Computed values

| Formula | Symmetry | System | Method | Density of states within about 0.4 eV of the Fermi level [states/eV per atom] |
|---|---|---|---|---|
| lanthanum rhodium platinum boride LaRh₂PtB | P4/mmm, No. 123 | neutral point defect V_Pt, periodic cell with 30 atoms | HSE06 | 0.170 |
| LaAuAs | P3m1 | - | MGGAC | 0.536 |